Computed values

When InScO<sub>3</sub> (R-3c, no. 167) is calculated with MACE-MPA-0+D3(BJ) (machine-learned potential), the energy of formation is -2.65 eV/atom.
We ran PET-OMat-S (machine-learned potential) on Y<sub>3</sub>Sc<sub>3</sub>AlN<sub>7</sub> (R3m, no. 160) and found that its energy of formation is -1.69 eV/atom.
We ran PET-MAD-S 1.6+D3(BJ) (machine-learned potential) on SbGaSe<sub>2</sub>Te (R3m, no. 160) and found that its energy of formation is -0.30 eV/atom.
When Al<sub>6</sub>Se<sub>7</sub> (P2<sub>1</sub>/m, no. 11) is calculated with DFT (r2SCAN) (remark: doubtful: it includes the strain energy of another functional's geometry), the energy of formation is -0.72 eV/atom.
We ran PET-OMAD-S (machine-learned potential) on MoPdGe (P4/nmm, no. 129) and found that its energy of formation is -0.17 eV/atom.
When TaWTe8 (P422) is calculated with DFT-LDA, the energy of formation is -0.11 eV/atom.
When AgSbS2 (phase not stated) is measured, the formation enthalpy is -103 kJ/mol (298 K, EMF). When AgSbS<sub>2</sub> (R3m, no. 160) is calculated with DFT (PBEsol), the energy of formation is -0.09 eV/atom.
When ScInAl<sub>2</sub>O<sub>6</sub> (P-3m1, no. 164) is calculated with DFT (PBE), the energy of formation is -2.77 eV/atom.
We ran DFT (PBE) on GdGaO3 (R-3c) and found that its energy of formation is -2.62 eV/atom.
We ran MACE-MPA-0 (machine-learned potential) on TiIrSi<sub>2</sub> (Pmc2<sub>1</sub>, no. 26) and found that its energy of formation is -0.53 eV/atom.
When ordered LiIn<sub>0.5</sub>Ga<sub>0.5</sub>O<sub>2</sub> (C2/m, no. 12) is calculated with DFT (r2SCAN), the energy of formation is -2.03 eV/atom.
When CaGa<sub>5</sub> (F-43m, no. 216) is calculated with PBE+D3(BJ) (remark: doubtful: it includes the strain energy of another functional's geometry), the energy of formation is -0.22 eV/atom.
We ran DFT (PBEsol) on GeSSe (Pc, no. 7) and found that its energy of formation is -0.28 eV/atom.
When Sc<sub>2</sub>InBiO<sub>6</sub> (Cm, no. 8) is calculated with DFT-LDA, the energy of formation is -2.81 eV/atom.
We ran DFT (r2SCAN) on InAgTi2O6 (I-42m) and found that its energy of formation is -2.37 eV/atom.
We ran DFT (PBEsol) on CuNiCl<sub>4</sub> (Cmmm, no. 65) and found that its energy of formation is -0.58 eV/atom.
When Li<sub>3</sub>BiS<sub>3</sub> (R3c, no. 161) is calculated with LAK, the energy of formation is -1.13 eV/atom.
When ordered InSb<sub>0.25</sub>As<sub>0.75</sub> (P-43m, no. 215) is calculated with DFT (PBE), the energy of formation is -0.20 eV/atom.
We ran PET-MAD-S 1.6 (machine-learned potential) on NbW<sub>3</sub>Ge<sub>2</sub>Si<sub>6</sub> (Cm, no. 8) and found that its energy of formation is -0.23 eV/atom.
When Rb2CuVO4 (Cmc21) is calculated with PBE+U, the energy of formation is -1.99 eV/atom.
When Zr<sub>3</sub>Co<sub>3</sub>Ge<sub>2</sub>Si (P-6, no. 174) is calculated with SevenNet-l3i5 (machine-learned potential), the energy of formation is -0.72 eV/atom.
When VWO<sub>5</sub> (I4mm, no. 107) is calculated with rSCAN (remark: doubtful: it includes the strain energy of another functional's geometry), the energy of formation is -2.26 eV/atom.
We ran PBE+D3 on In<sub>2</sub>B<sub>3</sub>N<sub>5</sub> (Imm2, no. 44) and found that its energy of formation is -0.24 eV/atom.
When KNaO (F-43m) is calculated with MACE-MPA-0 (machine-learned potential), the energy of formation is -1.14 eV/atom.